Computed values

crystal; space group; case; theory; remark; result
C14 TiCr2; -; -0.75% biaxial strain in the (10-10) plane; r2SCAN; -; "density of states within about 0.4 eV of the Fermi level 0.662 states/eV per atom; energy relative to the unstrained cell 1.612 meV/atom; mean in-plane stress, positive in tension -2.615 GPa"
Cu4AlInS6; No. 8; -; LDA; -; density of states within about 0.4 eV of the Fermi level 0.505 states/eV per atom
AuPd5Sn6; No. 164; -; LDA; -; density of states within about 0.4 eV of the Fermi level 0.391 states/eV per atom
CoIn2; Fddd; at 5 GPa; HSE06; -; density of states within about 0.4 eV of the Fermi level 0.434 states/eV per atom
PdAgZnAl; No. 216; -; BEEF-vdW; -; density of states within about 0.4 eV of the Fermi level 0.276 states/eV per atom
Ba3TiAl2O9; No. 164; on the lattice of Sr3TiAl2O9; PBEsol; -; density of states within about 0.4 eV of the Fermi level 0.663 states/eV per atom
CoAl2SO8; No. 65; +1.6% biaxial strain in the (001) plane, other dimensions held; PBEsol; -; "density of states within about 0.4 eV of the Fermi level 0.258 states/eV per atom; spin polarisation near the Fermi level -58.18 %; largest spin moment on one atom 0.668 μB; mean in-plane stress, positive in tension 6.865 GPa"
Mg2Ta3O8; No. 12; -; PBEsol; doubtful: the cell isn't fully relaxed; density of states within about 0.4 eV of the Fermi level 0.261 states/eV per atom
In4Sn4SbP3; P-43m; -; PBEsol; doubtful; density of states within about 0.4 eV of the Fermi level 0.370 states/eV per atom
FeZn3O4; No. 38; spins parallel; PBEsol; -; "density of states within about 0.4 eV of the Fermi level 0.363 states/eV per atom; spin polarisation near the Fermi level -90.89 %; largest spin moment on one atom 3.557 μB"
Nb2Pt2GeSi; Pmc21; on the lattice of Nb2Ni2GeSi; r2SCAN; -; density of states within about 0.4 eV of the Fermi level 0.475 states/eV per atom
Sn4Ta4TeSe3; No. 107; -1% biaxial strain in the (001) plane; TASK; -; density of states within about 0.4 eV of the Fermi level 0.369 states/eV per atom
Y5O7; No. 12; +3% uniaxial strain along [010]; r2SCAN+SOC; -; density of states within about 0.4 eV of the Fermi level 0.154 states/eV per atom
VW2MoSe8; No. 44; -; GFN1-xTB (tight binding); -; density of states within about 0.4 eV of the Fermi level 0.576 states/eV per atom
YNiIn; Pnma; -; LDA; -; density of states within about 0.4 eV of the Fermi level 0.648 states/eV per atom
NbWMn2; P4/mmm; P4/mmm order with 33% unlike pairs; PBEsol; -; "density of states within about 0.4 eV of the Fermi level 1.266 states/eV per atom; energy relative to the Fm-3m order 6.256 meV/atom"
Nb11W; No. 71; at 10 GPa; r2SCAN; -; density of states within about 0.4 eV of the Fermi level 1.218 states/eV per atom
Ti4RuFe3; No. 139; -; vdW-DF3-opt1; -; density of states within about 0.4 eV of the Fermi level 0.470 states/eV per atom
TaNbCN; No. 8; -; PBEsol; -; "density of states within about 0.4 eV of the Fermi level 0.329 states/eV per atom; energy relative to the C2/m order -0.688 meV/atom"
C18H8N4Te2; No. 12; at 1 GPa; rVV10; -; density of states within about 0.4 eV of the Fermi level 0.151 states/eV per atom
Cd2Cu4S5Se; P3m1; -; PBEsol; -; density of states within about 0.4 eV of the Fermi level 0.672 states/eV per atom
Mn3ZnC2; No. 194; no spin; HSE06; -; "density of states within about 0.4 eV of the Fermi level 0.525 states/eV per atom; energy relative to the ferromagnetic start 1574 meV per Mn atom"
VMo4S4Se6; No. 156; -; LDA; -; "density of states within about 0.4 eV of the Fermi level 0.507 states/eV per atom; largest spin moment on one atom 0.004 μB"
WMoRuCo5; No. 38; -; r2SCAN; -; density of states within about 0.4 eV of the Fermi level 0.842 states/eV per atom
FeCu2Al4; No. 160; R3m order with 50% unlike pairs; PBEsol; doubtful: the average over energy may be far from the value at the Fermi level itself, and can even change the other way; density of states within about 0.4 eV of the Fermi level 0.407 states/eV per atom
Pt2Ni3TiAl6; No. 38; -; LDA; -; density of states within about 0.4 eV of the Fermi level 0.473 states/eV per atom
TaW3S4Se4; No. 44; -0.8% biaxial strain in the (010) plane; rVV10; -; "density of states within about 0.4 eV of the Fermi level 0.322 states/eV per atom; energy relative to the unstrained cell 1.891 meV/atom; mean in-plane stress, positive in tension -1.852 GPa"
C12H12I4CuN2; No. 2; -; rVV10; doubtful: a missing or small moment may come from starting with too little spin, or none; density of states within about 0.4 eV of the Fermi level 0.119 states/eV per atom
Ti4PtNiAl6; No. 44; +1% biaxial strain in the (001) plane; r2SCAN+rVV10; -; "density of states within about 0.4 eV of the Fermi level 0.664 states/eV per atom; energy relative to the unstrained cell 2.259 meV/atom; mean in-plane stress, positive in tension 2.241 GPa"
TiFePb; No. 63; -; v2-sregTM; -; "density of states within about 0.4 eV of the Fermi level 1.000 states/eV per atom; largest spin moment on one atom 1.668 μB"
Sr2Ni2SnSi3; No. 8; +0.75% uniaxial strain along [100]; vdW-DF-C09; -; density of states within about 0.4 eV of the Fermi level 0.459 states/eV per atom
Pt7Ge4; Imm2; on the lattice of Ni7Ge4; r2SCAN; -; density of states within about 0.4 eV of the Fermi level 0.286 states/eV per atom